SrCa2N2 (space group P-3m1) by PET-OMat-S+D3(BJ) (machine-learned potential) => enthalpy of formation -0.84 eV per atom
β1-trinickel silicide, +4.5% shear strain between [110] and [001] by GFN1-xTB (tight binding) => E_strained − E_unstrained 1.780 meV/atom, tangential stress 0.922 GPa
Pb2BiNbO6 (space group R3) by HSE => computed direct band gap 3.539 eV
AlB3SbAs3 (space group Pm) by PET-OMat-S (machine-learned potential) => cell volume per atom 17.3 Å³ per atom